DFT results

* W2Ti3O12 [No. 60]: r²SCANh electronic permittivity 4.26, lowest optical vibration at Γ 45 cm⁻¹, highest vibration at Γ, with the longitudinal shift 1062 cm⁻¹
* HgMgSi2As4 [No. 82]: r²SCANh electronic permittivity 10.63, lowest optical vibration at Γ 50 cm⁻¹, highest vibration at Γ, with the longitudinal shift 412 cm⁻¹